DFT results

## diamond cubic Si (Fd-3m), In on Si's site next to Sn on Si's site, charge 0, spin 1/2, about C3v symmetry, nucleus: Sn with 3 Si at 2.52 Å and 1 In at 2.80 Å, part of the defect and with the most spin
DD-PBE0 on HSE06 geometries results
remark: the isotropic part lacks core polarization
a_iso(¹¹⁹Sn): -113 MHz
anisotropic part (A∥ − a)/2 of the ¹¹⁹Sn hyperfine interaction: -240 MHz

## baddeleyite-type hafnium(IV) oxide, interstitial Ag atom (Ag_i), total magnetization (μB): 1 for q = +2, 0 for q = +1
DD-r²SCAN results
ε(+2/+1) − Ev: 1.94 eV
Ec − ε(+2/+1): 4.64 eV